{"formula": "NbMnC", "sg": "P-62m", "xc": "PBEsol", "V/N [A^3/atom]": 10.2}